Simulation summary

Within DFT-HSE06, scandium sesquisulfide (space group P-3m1, No. 164) is found to have a computed band gap of 2.51 eV. When Sc2S3 (Fddd) is measured, the band gap is 2.8 eV.
ZrGaRbCl<sub>6</sub> (space group P-31c, No. 163) was studied in DFT-HSE06, where its computed band gap equals 3.63 eV.
Within DFT-HSE06, Au<sub>3</sub>CuBa<sub>2</sub>As<sub>4</sub> (space group P-4m2, No. 115) is found to have a computed band gap of 0.00 eV.
Within DFT-HSE06, SrYbZn2O2S2 (space group P3m1) is found to have a computed band gap of 0.98 eV.
GdTlSeS (space group R3m, No. 160) was studied in DFT-HSE06, where its computed band gap equals 2.03 eV.
BeZnTe<sub>2</sub> (space group R3m, No. 160) was studied in DFT-HSE06, where its computed band gap equals 2.59 eV.
Sc<sub>6</sub>Se<sub>5</sub>S (space group C2/m, No. 12) was studied in DFT-HSE06, where its computed band gap equals 0.00 eV.
UPdRbS<sub>3</sub> (space group Cmcm, No. 63) was studied in r²SCAN+rVV10, where its computed band gap equals 0.47 eV.
PdMnSb<sub>6</sub> (space group C2/m, No. 12) was studied in r²SCAN+rVV10, where its computed band gap equals 0.00 eV.
Within DFT-HSE06, V<sub>2</sub>Ba<sub>2</sub>TeO<sub>10</sub> (space group Pbca, No. 61) is found to have a computed band gap of 4.27 eV.
YMg4Zn (space group Pmma) was studied in DFT-r2SCAN, where its computed band gap equals 0.00 eV.
Ag<sub>2</sub>MgSb (space group P4/mmm, No. 123) was studied in DFT-r2SCAN, where its computed band gap equals 0.00 eV.